According to r²SCAN, the 99Ru Mössbauer parameters of tetragonal ScMnRuSi2 (I-4m2, no. 119) has a Ru Mössbauer isomer shift with respect to ruthenium metal of -0.22 mm/s, a Ru Mössbauer quadrupole coupling constant e²qQ of 0.31 mm/s, a Vzz(Ru) of 3.96 ×10²¹ V/m² and a η of the EFG at Ru of 0.00.
At the r²SCAN level, the 99Ru Mössbauer parameters of monoclinic Ca4RuIn (C2/c, no. 15) shows a Ru Mössbauer isomer shift with respect to ruthenium metal of 0.07 mm/s, a Ru Mössbauer quadrupole coupling constant e²qQ of 0.21 mm/s, a Vzz(Ru) of 2.70 ×10²¹ V/m² and a η of the EFG at Ru of 0.82.
At the r²SCAN level, the 99Ru Mössbauer parameters of monoclinic La3Ru2In3 (C2/m, no. 12) shows a Ru Mössbauer isomer shift with respect to ruthenium metal of -0.35 mm/s, a Ru Mössbauer quadrupole coupling constant e²qQ of 1.29 mm/s, a Vzz(Ru) of 16.7 ×10²¹ V/m² and a η of the EFG at Ru of 0.69.
At the r²SCAN level, the 99Ru Mössbauer parameters of tetragonal AcRuAsH (P4/nmm, no. 129) shows a Ru Mössbauer isomer shift with respect to ruthenium metal of -0.55 mm/s, a Ru Mössbauer quadrupole coupling constant e²qQ of 0.04 mm/s, a Vzz(Ru) of 0.51 ×10²¹ V/m² and a η of the EFG at Ru of 0.00.
According to r²SCAN, the 99Ru Mössbauer parameters of monoclinic CaLa2RuO6 (P2_1/c, no. 14) has a Ru Mössbauer isomer shift with respect to ruthenium metal of -0.26 mm/s, a Ru Mössbauer quadrupole coupling constant e²qQ of 1.28 mm/s, a Vzz(Ru) of 16.6 ×10²¹ V/m² and a η of the EFG at Ru of 0.93.
At the r²SCAN level, the 99Ru Mössbauer parameters of tetragonal YZrRu2 (P4/mmm, no. 123) shows a Ru Mössbauer isomer shift with respect to ruthenium metal of -0.13 mm/s, a Ru Mössbauer quadrupole coupling constant e²qQ of -0.07 mm/s, a Vzz(Ru) of -0.89 ×10²¹ V/m² and a η of the EFG at Ru of 0.84.
At the r²SCAN level, the 99Ru Mössbauer parameters of tetragonal TaVRu (I4mm, no. 107) shows a Ru Mössbauer isomer shift with respect to ruthenium metal of 0.03 mm/s, a Ru Mössbauer quadrupole coupling constant e²qQ of -0.22 mm/s, a Vzz(Ru) of -2.87 ×10²¹ V/m² and a η of the EFG at Ru of 0.00.
According to r²SCAN, the 99Ru Mössbauer spectrum of MgRuGe4 (I4/mcm) has a Ru Mössbauer isomer shift with respect to ruthenium metal of -0.43 mm/s, a Ru Mössbauer quadrupole coupling constant e²qQ of 0.05 mm/s, a Vzz(Ru) of 0.62 ×10²¹ V/m² and a η of the EFG at Ru of 0.00.
At the r²SCAN level, the 99Ru Mössbauer spectrum of LaRuSn2 (P21/m) shows a Ru Mössbauer isomer shift with respect to ruthenium metal of -0.52 mm/s, a Ru Mössbauer quadrupole coupling constant e²qQ of -0.43 mm/s, a Vzz(Ru) of -5.59 ×10²¹ V/m² and a η of the EFG at Ru of 0.45.
According to r²SCAN, the 99Ru Mössbauer spectrum of NiRuZnGa (Pmmm) has a Ru Mössbauer isomer shift with respect to ruthenium metal of -0.56 mm/s, a Ru Mössbauer quadrupole coupling constant e²qQ of 0.16 mm/s, a Vzz(Ru) of 2.01 ×10²¹ V/m² and a η of the EFG at Ru of 0.02.
At the r²SCAN level, the 99Ru Mössbauer parameters of tetragonal VMnRuAl (P4mm, no. 99) shows a Ru Mössbauer isomer shift with respect to ruthenium metal of -0.19 mm/s, a Ru Mössbauer quadrupole coupling constant e²qQ of -0.30 mm/s, a Vzz(Ru) of -3.93 ×10²¹ V/m² and a η of the EFG at Ru of 0.00.
According to r²SCAN, the 99Ru Mössbauer parameters of tetragonal Ru2GaGe (P4/mmm, no. 123) has a Ru Mössbauer isomer shift with respect to ruthenium metal of -0.62 mm/s, a Ru Mössbauer quadrupole coupling constant e²qQ of -0.01 mm/s, a Vzz(Ru) of -0.178 ×10²¹ V/m² and a η of the EFG at Ru of 0.00.
According to r²SCAN, the 99Ru Mössbauer spectrum of Sc3RuIr2Ge3 (Amm2) has a Ru Mössbauer isomer shift with respect to ruthenium metal of -0.39 mm/s, a Ru Mössbauer quadrupole coupling constant e²qQ of 0.58 mm/s, a Vzz(Ru) of 7.49 ×10²¹ V/m² and a η of the EFG at Ru of 0.27.
According to r²SCAN, the 99Ru Mössbauer parameters of cubic MgTaRu2 (Fm-3m, no. 225) has a Ru Mössbauer isomer shift with respect to ruthenium metal of -0.17 mm/s and a Ru Mössbauer quadrupole coupling constant e²qQ of 0.00 mm/s.
According to r²SCAN, the 99Ru Mössbauer parameters of hexagonal WRuB4 (P-6m2, no. 187) has a Ru Mössbauer isomer shift with respect to ruthenium metal of -0.23 mm/s, a Ru Mössbauer quadrupole coupling constant e²qQ of -0.79 mm/s, a Vzz(Ru) of -10.2 ×10²¹ V/m² and a η of the EFG at Ru of 0.00.
At the r²SCAN level, the 99Ru Mössbauer parameters of tetragonal SrRu2Ga2B (P4/mmm, no. 123) shows a Ru Mössbauer isomer shift with respect to ruthenium metal of -0.35 mm/s, a Ru Mössbauer quadrupole coupling constant e²qQ of -0.57 mm/s, a Vzz(Ru) of -7.37 ×10²¹ V/m² and a η of the EFG at Ru of 0.97.